First-principles data

CH3CH(CH3)OH* → CH3C(CH3)OH* + H* on Rh(111) precovered with 9.9 CO/nm² (lateral cell area: 1.01 nm²) was studied in optB88-vdW//rev-vdW-DF2 (remark: the same calculation in rev-vdW-DF2 missed its lab check on clean surfaces' barriers; the barrier may be too low, as DFT didn't follow the whole path; any barrier to entering the layer is left out), where its E_a,app (from the gas-phase reactant) equals -0.02 eV.

the reaction RuCp2* → Ru(Cp)* + (Cp)* on Ru(0001) precovered with 1.9 (Cp) per nm² (1.59 nm² cell) was studied in RPBE//rev-vdW-DF2 (remark: DFT didn't follow the whole path), where its E_a,app (from the gas-phase reactant) equals 2.71 eV.